First-principles data

compound & system & theory & remark & core-level Ru 3d5/2 binding-energy shift (relative to the substrate's own line) [eV] \\
\hline
RuAl(110) (clean surface) & surface Ru atom (bonded to H, 6 Al and 4 Ru, and to C of the adsorbate; 0.2 Å above the adsorbate-free surface's top heavy atom; one of 2 alike) beside intact adsorbed (benzene)(1,3-cyclohexadiene)ruthenium, coverage 1.00 × 10¹⁴ cm⁻² & RPBE ΔSCF on r2SCAN+rVV10 geometries & its lab check passed, but had no case like this; partly dissociated, with a bond stretched by over 18%; at best metastable, as a reacted form is lower & 0.25 \\